Computed values

glassy arsenic-tellurium-selenium-sulfur (13 at.% As, 15 at.% Te, 41 at.% Se and 31 at.% S) was studied in r2SCAN with HSE06's shift (remark: a learned potential made the glass), where its optical constant n at 1550 nm equals 2.911.